First-principles data

ordered Ge0.5Si0.5O2 [C222_1, #20], +1% uniaxial strain along [001] by PBEsol → a 7.037 Å, unit-cell parameter b 7.041 Å, c-axis length 7.067 Å, mass density 3.124 g/cm3, ⟨dNN⟩ 1.660 Å, shortest Ge–neighbor distance in the first coordination shell 1.759 Å
Hf1 O9 Sr3 Ti2 [P4/mmm, #123] by MACE-MPA-0 (machine-learned potential) → lowest q = 0 optical phonon frequency ν_opt (minus sign if imaginary) -194.3 cm^-1
Nb1 Se6 Te2 W3 [Pm, #6], +1.6% uniaxial strain along [010] by PBE+D3(BJ) → average volume per atom 21.5 Å³ per atom
Ge3Si3N8 [C2], -1.2% biaxial strain in the (010) plane by PBE+D3(BJ) → me* 0.40 m0